Simulation summary

Task: estimate the r²SCAN result for VTa₂O₆ (P4₂/mnm, No. 136).
Answer: bulk modulus 209 GPa

Task: estimate the r²SCAN result for Sr2La2O5 (Cmce).
Answer: bulk modulus 109 GPa

Task: estimate the r²SCAN result for ThNd (R3̄m, No. 166).
Answer: bulk modulus 44 GPa

Q: What does r²SCAN give for Cu₄Ni₂Sr₃P₆ (Immm, No. 71)?
A: The bulk modulus is 84 GPa.